First-principles data

[r2SCAN with a full core hole] amorphous mixed oxide of indium, gallium and zinc in the atomic proportions 1:2:1, O atom (of those within 4 Å) whose 1s level changes most at an O vacancy (charge +2) (remark: such values missed their lab check; a learned potential made the glass; some sites aren't minima in HSE06; some sites include a lasting rearrangement of the glass): averaged shift in the mean absorption energy of the O K edge relative to the same atom without the defect, 3 sites bonded to 3 Ga = -0.09 eV, average shift in the center of gravity of the O K-edge absorption relative to the same atom without the defect (3 sites with 2 In and 1 Ga nearest neighbors) = 0.07 eV, average shift in the center of gravity of the O K-edge absorption relative to the same atom without the defect (3 sites with 1 In and 2 Ga nearest neighbors) = -0.27 eV, mean change in the first moment of the O K-edge absorption spectrum of each atom on introducing the defect, over the 4 O atoms bonded to 1 In, 2 Ga and 1 Zn = -0.30 eV
[r2SCAN with a full core hole] amorphous mixed oxide of indium, gallium and zinc in the atomic proportions 5:1:3, hydroxyl's O at interstitial H (charge +1) (remark: such values missed their lab check; a learned potential made the glass; some sites aren't minima in HSE06; some sites include a lasting rearrangement of the glass): average shift in the center of gravity of the O K-edge absorption spectrum relative to the same atom without the defect (25 sites) = 1.03 eV, lowest value over 25 sites of the oxygen K-edge X-ray absorption centroid shift, referenced to the same atom without the defect = 0.31 eV, O K-edge absorption centroid shift relative to the same atom without the defect, maximum over 25 sites = 1.46 eV, O K-edge XAS centroid shift std. dev. (1σ, 25 sites) = 0.25 eV, average shift in the center of gravity of the O K-edge absorption relative to the same atom without the defect (8 sites with 2 In and 1 Zn nearest neighbors) = 0.81 eV, averaged shift in the mean absorption energy of the O K edge relative to the same atom without the defect, 7 sites bonded to 3 In = 1.17 eV
[LAK with a full core hole on r2SCAN geometries] amorphous mixed oxide of indium, gallium and zinc in the atomic proportions 10:1:1, O atom (of those within 4 Å) whose 1s level changes most at an O vacancy (charge +2) (remark: such values missed their lab check; a learned potential made the glass; some sites aren't minima in HSE06; some sites include a lasting rearrangement of the glass): average shift in the center of gravity of the O K-edge absorption spectrum relative to the same atom without the defect (33 sites) = -0.14 eV, lowest value over 33 sites of the oxygen K-edge X-ray absorption centroid shift, referenced to the same atom without the defect = -0.89 eV, O K-edge absorption centroid shift relative to the same atom without the defect, maximum over 33 sites = 0.72 eV, O K-edge XAS centroid shift std. dev. (1σ, 33 sites) = 0.30 eV, mean change in the first moment of the O K-edge absorption spectrum of each atom on introducing the defect, over the 3 O atoms bonded to 2 In, 1 Ga and 1 Zn = -0.39 eV, averaged shift in the mean absorption energy of the O K edge relative to the same atom without the defect, 6 sites bonded to 3 In = 0.06 eV
[LAK with a full core hole on r2SCAN geometries] a-InGaO (In:Ga = 1:2), hydroxyl's O at interstitial H (charge +1) (remark: such values missed their lab check; a learned potential made the glass; some sites aren't minima in HSE06; some sites include a lasting rearrangement of the glass): average shift in the center of gravity of the O K-edge absorption relative to the same atom without the defect (10 sites with 1 In and 1 Ga nearest neighbors) = 0.99 eV, average shift in the center of gravity of the O K-edge absorption relative to the same atom without the defect (4 sites with 1 In and 2 Ga nearest neighbors) = 0.91 eV
[LAK with a full core hole on r2SCAN geometries] amorphous In-Ga-Zn oxide (In:Ga:Zn = 2:3:1), hydroxyl's O at interstitial H (charge +1) (remark: such values missed their lab check; a learned potential made the glass; some sites aren't minima in HSE06; some sites include a lasting rearrangement of the glass): average shift in the center of gravity of the O K-edge absorption spectrum relative to the same atom without the defect (34 sites) = 0.95 eV, lowest value over 34 sites of the oxygen K-edge X-ray absorption centroid shift, referenced to the same atom without the defect = 0.44 eV, O K-edge absorption centroid shift relative to the same atom without the defect, maximum over 34 sites = 1.65 eV, O K-edge XAS centroid shift std. dev. (1σ, 34 sites) = 0.29 eV, averaged shift in the mean absorption energy of the O K edge relative to the same atom without the defect, 4 sites bonded to 2 Ga = 0.92 eV, average shift in the center of gravity of the O K-edge absorption relative to the same atom without the defect (3 sites with 2 In and 1 Zn nearest neighbors) = 1.14 eV